DFT results

C1 Ge2 Sn1 (R3m), at 6 GPa
functional: HSEsol
theoretical band gap: 0.00 eV

Cu2 S2 Sn1 Te2 Zn1 (Fmm2), at 4 GPa
functional: HSE06
theoretical smallest direct gap: 0.625 eV

HfSi5C6 (R3), -3% biaxial strain in the (0001) plane
functional: PBEsol
theoretical band gap: 1.30 eV

Ga2 S1 Se1 Te2 Zn1 (P1)
functional: r²SCAN
mean electronic relative permittivity: 7.628
long-wavelength refractive index (mean over directions): 2.762

intermetallic YAu2Al2 (I4/mmm)
functional: HSE06
theoretical band gap: 0.00 eV

Ag3AlGa2O6 (silver aluminum gallium oxide) (C2/m)
functional: PBEsol
remark: doubtful
hole mass (harmonic mean over directions): 1.101 m_e

S2 Sb2 Te1 (R-3m), -1.5% biaxial strain in the (0001) plane
functional: PET-OMAD-S+D3(BJ) (machine-learned potential)
volume: 24.3 Å³/atom

As1 N3 Zn2 (Cmc21)
functional: r²SCAN
static dielectric constant: 10.8

Br1 Ca2 H2 I1 (P4mm), on the lattice of Sr2H2BrI
functional: r²SCAN
static dielectric constant: 15.0

intermetallic Sr2PdZn (R3m)
functional: PBEsol
remark: doubtful
mean Fermi velocity: 4.898 10⁵ m/s

intermetallic Zr6Ga2Al (P-62m)
functional: SCAN
volume: 20.7 Å³/atom

Sc2AlO (scandium aluminum oxide) (P63/mmc)
functional: r²SCAN
resistivity from phonons at 300 K (in the basal plane): 18.09 μΩ cm
resistivity from phonons at 300 K (along c): 59.20 μΩ cm
electron-phonon coupling constant λ: 0.300
electrons' mean free path at 300 K: 7.806 nm

Ga2PSb (R3m), +2.4% biaxial strain in the (0001) plane
functional: PBEsol
theoretical band gap: 0.00 eV

CoCN2 (P63/mmc), -1% biaxial strain in the (0001) plane
functional: r2SCAN+rVV10
volume: 8.6 Å³/atom

intermetallic Ta5Pb (Cmmm)
functional: PET-OMAD-S (machine-learned potential)
lowest optical phonon at the zone centre (negative if imaginary): 57.09 cm⁻¹

intermetallic NbAg5 (P4/mmm)
functional: HISS
remark: without LO-TO splitting
highest zone-center phonon frequency: 181 cm-1